CuFeLaC (space group P4/nmm)
functional: r2SCAN + SOC
magnetic anisotropy constant: 0.23 MJ/m³
magnetic anisotropy energy: 0.087 meV per magnetic atom

ZnCo4Zr5 (space group P4/mmm)
functional: r2SCAN + SOC
magnetic anisotropy constant: 0.019 MJ/m³
magnetic anisotropy energy: 0.0050 meV per magnetic atom

Fe2ScGeC (space group Cmcm)
functional: r2SCAN + SOC
magnetic anisotropy constant: 0.71 MJ/m³
magnetic anisotropy energy: 0.14 meV per magnetic atom

IrNi4V (space group C2/m)
functional: r2SCAN + SOC
magnetic anisotropy constant: 2.63 MJ/m³
magnetic anisotropy energy: 0.28 meV per magnetic atom

CuFeLaSi2 (space group I-4m2)
functional: r2SCAN + SOC
magnetic anisotropy constant: 0.061 MJ/m³
magnetic anisotropy energy: 0.033 meV per magnetic atom

Ir9FeTa2 (space group P4/mmm)
functional: r2SCAN + SOC
magnetic anisotropy constant: -6.31 MJ/m³
magnetic anisotropy energy: -6.9 meV per magnetic atom

SrFe2Al9 (space group P6/mmm)
functional: r2SCAN + SOC
magnetic anisotropy constant: 0.058 MJ/m³
magnetic anisotropy energy: 0.038 meV per magnetic atom

MnRh (space group Pm-3m)
functional: r2SCAN + SOC
magnetic anisotropy constant: 0.61 MJ/m³
magnetic anisotropy energy: 0.11 meV per magnetic atom

RhMnAs (space group P-62m)
functional: r2SCAN + SOC
magnetic anisotropy constant: -1.13 MJ/m³
magnetic anisotropy energy: -0.32 meV per magnetic atom

PtCoV2 (space group P4/mmm)
functional: r2SCAN + SOC
magnetic anisotropy constant: 0.032 MJ/m³
magnetic anisotropy energy: 0.0034 meV per magnetic atom

V6Fe5Ni (space group Immm)
functional: r2SCAN + SOC
magnetic anisotropy constant: 0.038 MJ/m³
magnetic anisotropy energy: 0.0030 meV per magnetic atom

MnSO4 (space group F-43m)
functional: r2SCAN + SOC
magnetic anisotropy constant: -0.038 MJ/m³

MnFr2Po2 (space group Ibam)
functional: r2SCAN + SOC
magnetic anisotropy constant: 0.23 MJ/m³
magnetic anisotropy energy: 0.34 meV per magnetic atom

Mn2P3 (space group C2/m)
functional: r2SCAN + SOC
magnetic anisotropy constant: 0.22 MJ/m³
magnetic anisotropy energy: 0.046 meV per magnetic atom

CrFe2GaN (space group C2/m)
functional: r2SCAN + SOC
magnetic anisotropy constant: 0.59 MJ/m³
magnetic anisotropy energy: 0.072 meV per magnetic atom

WMnCaSrO6 (space group F-43m)
functional: r2SCAN + SOC
magnetic anisotropy constant: -0.078 MJ/m³
magnetic anisotropy energy: -0.062 meV per magnetic atom

InNi6Te2 (space group I4mm)
functional: r2SCAN + SOC
magnetic anisotropy constant: 0.11 MJ/m³
magnetic anisotropy energy: 0.023 meV per magnetic atom

MnFe3As4 (space group Pm)
functional: r2SCAN + SOC
magnetic anisotropy constant: 0.032 MJ/m³
magnetic anisotropy energy: 0.0059 meV per magnetic atom

GeVTe6 (space group C2/m)
functional: r2SCAN + SOC
magnetic anisotropy constant: 0.14 MJ/m³
magnetic anisotropy energy: 0.20 meV per magnetic atom

Pd3Ba (space group R-3m)
functional: r2SCAN + SOC
magnetic anisotropy constant: 0.12 MJ/m³
magnetic anisotropy energy: 0.020 meV per magnetic atom

TaCrCa2O6 (space group I4/m)
functional: r2SCAN + SOC
magnetic anisotropy constant: -0.050 MJ/m³
magnetic anisotropy energy: -0.036 meV per magnetic atom

Rh4FeMn3 (space group Pmmm)
functional: r2SCAN + SOC
magnetic anisotropy constant: 0.26 MJ/m³
magnetic anisotropy energy: 0.046 meV per magnetic atom

Cr4ZnC2P (space group P-6m2)
functional: r2SCAN + SOC
magnetic anisotropy constant: 0.78 MJ/m³
magnetic anisotropy energy: 0.11 meV per magnetic atom

NbFeSn2 (space group I4mm)
functional: r2SCAN + SOC
magnetic anisotropy constant: 0.26 MJ/m³
magnetic anisotropy energy: 0.13 meV per magnetic atom